rVV10 gives orthorhombic ReWSSe3 in Pmn2_1, no. 31 a lowest q = 0 optical phonon frequency ν_opt (minus sign if imaginary) of 18.91 1/cm. HSE06 gives neutral He_i in cubic RuLuNaH6 in F-43m, no. 216 (36-atom host supercell, chemical potentials taken from the elemental phases) (remark: doubtful: it includes the strain energy of another functional's geometry) a defect formation enthalpy ΔHf of 1.3 eV. r²SCAN gives neutral V_P (4-fold site) in rhombohedral Zn4RbP3 in R-3m, no. 166 (32-atom host supercell, chemical potentials taken from the elemental phases) (remark: doubtful) a defect formation enthalpy ΔHf of 2.2 eV. r²SCAN+D3(BJ) predicts that monoclinic ordered Hf0.5Zr0.5SeTe in Pm, no. 6 has an a-axis lattice constant of 6.709 Å, a length of lattice vector b of 3.880 Å, a cell parameter along the c axis of 13.08 Å, a mass per unit volume of 6.663 g/cm³, a mean NN distance of 2.739 Å and a conventional-cell β of 90.11 °. r²SCAN+rVV10 predicts that Mo substituting for Sc in 2H-ScCuO2 in P63/mmc (1 in 8) has a substitutional energy of 5.6 eV. LDA predicts that the (100) surface of U2Co2Al in P4/mbm (3.5 Å film) has a total magnetic moment per atom of 0.3 Bohr magnetons per atom. PBEsol predicts that Zn_Cu in monoclinic CuRhSe4 in P2/m, no. 10 (1 out of 4) has a DOS near EF (about ±0.4 eV) of 0.326 states/eV per atom. PET-OMat-S (machine-learned potential) predicts that tetragonal SnBa4S5 in I4/m, no. 87 has an E_form of -1.7 eV per atom.